DFT results

| formula | symmetry | system | theory | quadrupole coupling constant CQ(²⁷Al) [MHz] | net spin within the atom's Voronoi cell [electrons] |
|---|---|---|---|---|---|
| wurtzite AlN | P63mc | Zr on Al's site next to a vacancy of N, charge +1, spin 1/2, about Cs symmetry, nucleus: Al with 3 N at 1.86 to 1.90 Å, 2.91 Å from the atom with the most spin | r²SCAN on HSE06 geometries | 10.9 | 0.153 |
| sapphire (Al₂O₃) | - | complex of N substituting for O and interstitial Cu, charge +2, spin 1, about C1 symmetry, nucleus: Al with 5 O at 1.83 to 1.99 Å and 1 N at 2.03 Å, 3.65 Å from the atom with the most spin | PBEsol on HSE06 geometries | -3.94 | 0.012 |